m-phase ZrO2 (P21/c) containing barium at 6.25% and tantalum at 12.5% of all cations (fully relaxed Zr26Ta4Ba2O64 supercell, one special quasi-random structure) was studied in DFT (PBEsol) (remark: not checked against measurements), where its shortest axis of the pseudocubic unit cell equals 5.174 Å, its intermediate pseudocubic lattice parameter equals 5.226 Å and its longest pseudocubic lattice parameter equals 5.311 Å.
Pca2₁ HfO2 with 12.5% Y on cation sites, compensated by vacancies on 3.12% of O sites (polar-phase (111) in-plane lattice, ε_∥ = +2%, this phase in its lowest-energy epitaxial orientation, single quasirandom Hf28Y4O62 supercell) was studied in DFT-LDA (remark: not checked against measurements), where its shortest axis of the pseudocubic unit cell equals 5.060 Å, its intermediate pseudocubic lattice parameter equals 5.087 Å and its longest pseudocubic lattice parameter equals 5.211 Å.
polar orthorhombic (Pca21) HfO2 with Y on 6.25% of the cation sites and Nb on 6.25% of the cation sites (clamped to the polar phase's (001) plane at +2% biaxial strain, in its own lowest orientation, one quasi-random Hf28Y2Nb2O64 cell) was studied in DFT (PBEsol) (remark: not checked against measurements), where its shortest axis of the pseudocubic unit cell equals 4.970 Å, its intermediate pseudocubic lattice parameter equals 5.130 Å and its longest pseudocubic lattice parameter equals 5.341 Å.
antipolar Pbca-HfO2 with 6.25% of the host cations replaced by titanium (polar-phase (001) in-plane lattice, ε_∥ = +1%, this phase in its lowest-energy epitaxial orientation, single quasirandom Hf30Ti2O64 supercell) was studied in r2SCAN+rVV10 (remark: not checked against measurements), where its shortest axis of the pseudocubic unit cell equals 4.937 Å, its intermediate pseudocubic lattice parameter equals 5.048 Å and its longest pseudocubic lattice parameter equals 5.274 Å.
t-phase HfO2 (P42/nmc) with 12.5% Gd (cation-site basis) and 3.12% compensating O vacancies (O-site basis) (polar-phase (111) in-plane lattice, ε_∥ = 0%, this phase in its lowest-energy epitaxial orientation, single quasirandom Hf28Gd4O62 supercell) was studied in r2SCAN meta-GGA (remark: not checked against measurements; the tetragonal cell is distorted, and is tetragonal only on average), where its shortest axis of the pseudocubic unit cell equals 5.130 Å, its intermediate pseudocubic lattice parameter equals 5.143 Å and its longest pseudocubic lattice parameter equals 5.152 Å.
Hf0.5Zr0.5O2:C in the monoclinic P21/c phase, C on 3.12% of the anion sublattice, compensating V_O on 3.12% of sites (fully relaxed Hf16Zr16C2O60 supercell, one special quasi-random structure) was studied in DFT-LDA (remark: not checked against measurements), where its shortest axis of the pseudocubic unit cell equals 5.082 Å, its intermediate pseudocubic lattice parameter equals 5.164 Å and its longest pseudocubic lattice parameter equals 5.245 Å.
Within r2SCAN meta-GGA, Al-substituted Pbca HfO2 (antipolar orthorhombic), Al/(all cations) = 12.5%, compensating O vacancy site fraction = 3.12% (polar-phase (111) in-plane lattice, ε_∥ = 0%, this phase in its lowest-energy epitaxial orientation, single quasirandom Hf28Al4O62 supercell) (remark: not checked against measurements) is found to have a shortest axis of the pseudocubic unit cell of 4.986 Å, an intermediate pseudocubic lattice parameter of 5.032 Å and a longest pseudocubic lattice parameter of 5.221 Å.
Within r2SCAN+rVV10, antipolar o-ZrO2 (Pbca) with 6.25% of cation sites occupied by Sc and 3.12% by Mo (fully relaxed Zr29Sc2MoO64 supercell, one special quasi-random structure) (remark: not checked against measurements) is found to have a shortest axis of the pseudocubic unit cell of 5.020 Å, an intermediate pseudocubic lattice parameter of 5.075 Å and a longest pseudocubic lattice parameter of 5.249 Å.
Within DFT-LDA, Y-substituted Pbca HfO2 (antipolar orthorhombic), Y/(all cations) = 6.25%, compensating O vacancy site fraction = 1.56% (polar-phase (111) in-plane lattice, ε_∥ = -2%, this phase in its lowest-energy epitaxial orientation, single quasirandom Hf30Y2O63 supercell) (remark: not checked against measurements) is found to have a shortest axis of the pseudocubic unit cell of 4.952 Å, an intermediate pseudocubic lattice parameter of 4.990 Å and a longest pseudocubic lattice parameter of 5.139 Å.
Within r2SCAN meta-GGA, Hf0.5Zr0.5O2 with the monoclinic P21/c structure and 6.25% cationic substitution by Sn (polar-phase (111) in-plane lattice, ε_∥ = -2%, this phase in its lowest-energy epitaxial orientation, single quasirandom Hf15Zr15Sn2O64 supercell) (remark: not checked against measurements; the monoclinic phase is strongly distorted) is found to have a shortest axis of the pseudocubic unit cell of 5.052 Å, an intermediate pseudocubic lattice parameter of 5.169 Å and a longest pseudocubic lattice parameter of 5.376 Å.
La/W co-doped tetragonal Hf0.5Zr0.5O2 (P42/nmc) with 6.25% La and 3.12% W on the cation sites (fully relaxed Zr15Hf14La2WO64 supercell, one special quasi-random structure) was studied in r2SCAN+rVV10 (remark: not checked against measurements), where its shortest axis of the pseudocubic unit cell equals 5.106 Å, its intermediate pseudocubic lattice parameter equals 5.129 Å and its longest pseudocubic lattice parameter equals 5.203 Å.
Hf0.75Zr0.25O2 with the monoclinic P21/c structure and 6.25% cationic substitution by Si (fully relaxed Hf23Zr7Si2O64 supercell, one special quasi-random structure) was studied in HSE06 hybrid DFT (remark: not checked against measurements), where its shortest axis of the pseudocubic unit cell equals 5.112 Å, its intermediate pseudocubic lattice parameter equals 5.133 Å and its longest pseudocubic lattice parameter equals 5.346 Å.